Simulation summary

Calculations on SrBaRu<sub>2</sub>O<sub>6</sub> [P4/mmm, no. 123] with DFT (PBEsol) (remark: doubtful) yield a net spin moment of 0.3 Bohr magnetons per atom.
Calculations on η2-AlCu (+2.4% biaxial strain in (100), no Poisson relaxation) with DFT (r2SCAN) yield an electronic density of states near the Fermi level (within about 0.2 eV) of 0.210 states/eV per atom.
Calculations on Pd<sub>3</sub>Au<sub>3</sub>Sn<sub>2</sub> [Pmm2, no. 25] (pressurized to 12 GPa) with DFT (PBEsol) yield a cell volume per atom of 16 Å³ per atom.
With DFT-LDA, we obtain for half-Heusler yttrium platinum bismuthide (uniaxially strained by +1.6% along [001]) a cell volume per atom of 24 Å³ per atom.
With WC, we obtain for cubic lead hafnate (pressurized to 3 GPa) an electron effective mass of 0.26 m_0.
Calculations on LaFeTe<sub>3</sub> [Pm-3m, no. 221] with DFT (PBE) yield a unit cell dimension a of 5.210 Å, a mass per unit volume of 6.780 g cm⁻³ and a mean nearest-neighbour distance of 2.821 Å.
Calculations on FeOCl-type titanium nitride bromide (-1.5% biaxial strain parallel to (001)) with DFT-LDA (remark: doubtful) yield an electron effective mass of 0.25 m_0.
With rVV10, we obtain for lead zirconate [P4mm, no. 99] (+2.4% biaxial strain parallel to (100)) an electron effective mass of 0.34 m_0.